| Crystal | Space group | Functional | V/N [Å^3/atom] |
|---|---|---|---|
| PdTiO₃ | Cmmm | HSE06 | 11 |
| K₂Cd₄MnO₄(ClO₄)(OH)₈ | P1̄ | r2SCAN | 13 |
| Ta₂As₃ | C2/m | r2SCAN | 18 |
| palladium(IV) oxide | Pbcn | r2SCAN+U | 10 |
| Rb7Li5Cd3Mn2Fe2Se14 | C2 | r2SCAN+rVV10 | 26 |
| Zn2BeN2 | P63/mmc | r2SCAN | 10 |
| Cr₂VI₆ | Pnnm | r2SCAN+U+rVV10 | 33 |
| Na₈GeO₃N₂ | P1 | r2SCAN | 15 |